Calculated properties

When Ca$_2$HfS$_4$ (Pbam) is calculated with mBEEF, the electron effective mass m* is 0.64 m0.
When Sr4Ir4Ga2SiGe (I4mm) is calculated with SCAN (remark: doubtful: it includes the strain energy of another functional's geometry), the enthalpy of formation is -0.7 eV/atom.
We ran PBEsol on Ti$_4$TaAl$_5$ (P4/mmm) and found that its cell volume per atom is 16 Å³/atom.
We ran rev-vdW-DF2 on HfSnSe$_2$Te$_2$ (Pm) (-3% equibiaxial strain in (001)) and found that its cell volume per atom is 28 Å³/atom.
When Mg$_2$SiSe$_4$ (Fd-3m) is calculated with optPBE-vdW, the longitudinal sound speed in the polycrystalline material is 4.915 km/s, the v$_t$ (polycrystal) is 2.695 km/s and the Debye temperature from elastic constants is 315.0 K.
We ran PBEsol on Ga$_4$Bi$_3$Sb (I4mm) (with the lattice vectors of In$_4$Bi$_3$Sb) and found that its elastic constant C$_{11}$ is 30.82 GPa, its elastic constant C$_{12}$ is 31.63 GPa, its elastic constant C$_{13}$ is 11.72 GPa, its elastic constant C$_{33}$ is 15.11 GPa and its elastic constant C$_{44}$ is -0.33 GPa.
When La$_2$Ni$_2$O$_5$ (C2/c) (P = 4 GPa) is calculated with r2SCAN, the unit-cell edge length a is 7.784 Å, the b is 7.676 Å, the unit-cell parameter c is 7.402 Å, the theoretical density is 7.151 g cm⁻³, the mean nearest-neighbor separation is 1.981 Å and the d$_{min}$(La–first shell) is 2.380 Å.
We ran HSE06+D3 on C$_{18}$H$_{12}$ (C2/c) (P = 1.5 GPa) and found that its longest C bond length in the first coordination shell is 1.440 Å and its ΔV/V$_0$ is -9.092 %.
We ran rSCAN on Tl2MnF4 (I4/mmm) and found that its electron effective mass m* is 0.46 m0.
When Sn$_6$H$_{18}$F$_2$N$_2$Pd (C2/m) is calculated with HSE06, the calculated band gap is 3.6 eV.
When Sr$_4$Ca$_2$SnGeS$_8$ (C2/m) is calculated with N12-SX, the calculated lowest direct bandgap is 2.687 eV.
When Na$_3$CrO$_4$ (I-42m) is calculated with SevenNet-0 (machine-learned potential), the bulk modulus B is 37 GPa.